First-principles data

InGaZnO4 (amorphous), In atom (bonded to 5 O; 3.24 Å from the defect) at interstitial H (charge -1; as H on metal; nearest metals Ga at 1.8 Å, In at 2.0 Å, Zn at 2.3 Å, Ga at 2.9 Å and In at 3.2 Å)
functional: r2SCAN
remark: such values missed their lab check, which had only other elements; a learned potential made the glass; usually not the lowest form at this charge; includes a lasting rearrangement of the glass
C_Q (e²qQ/h) of ¹¹⁵In: 200 MHz
electric field gradient asymmetry parameter: 0.33

amorphous mixed oxide of indium, gallium and zinc in the atomic proportions 4:2:3, In atom (bonded to 5 O; to 6 O without the defect; 2.16 Å from the defect) at an O vacancy holding one H (charge -1; as H on metal; the missing O was bonded to 3 In and 1 Zn; nearest metals In at 1.9 Å, In at 2.2 Å, In at 2.2 Å, In at 2.4 Å and Zn at 2.9 Å)
functional: LAK on r2SCAN geometries
remark: such values missed their lab check, which had only other elements; a learned potential made the glass; it may ionize in a larger cell; metals trap two of the electrons, and in HSE06 such forms are almost never as stable as charge +1
C_Q (e²qQ/h) of ¹¹⁵In: -341 MHz